First-principles data

the reaction Ru(acac)2(CO)2* + O* → Ru(CH3C(O)CHC(CH2)O)(acac)(CO)2* + OH* on Ru(10-15) (acac: acetylacetonate) was studied in optB88-vdW//rev-vdW-DF2 (remark: this method puts whole depositions too far uphill), where its energy of reaction with all species adsorbed separately equals -1.55 eV.
Within r2SCAN+rVV10, the reaction Mo(NtBu)2(NMe2)2 → Mo(NtBu)2(NMe2)* + NMe2* (Mo(NtBu)2(NMe2)2 = bis(tert-butylimido)bis(dimethylamido)molybdenum) at a full inhibitor layer of trimethoxy(propyl)silane (bound by Si(nPr)(OMe)3 → SiC5H13O2* + CH2O* + ½ H2; 2.0 per nm²), less one molecule per cell, on clean molybdenum (110) surface (surface cell area 1.54 nm²) (remark: not checked against measurements; the inhibitors move aside, over an unknown barrier) is found to have a reaction energy to the adsorbed products, relative to the separated reactants of -2.13 eV.